DFT results

At the r2SCAN+U level, CoAg₃Cl₈ (space group #148) shows a largest atomic moment of 2.69 μB, a magnetisation of 0.23 T and a lead of parallel spins over the best other order of 12 meV per magnetic atom.

At the r2SCAN level, Co₂Cu₃O₈ (space group #160) shows a largest atomic moment of 2.71 μB, a magnetisation of 0.09 T, a size of the spin polarisation at Fermi level of 85 % and a lead of parallel spins over the best other order of -128 meV per magnetic atom.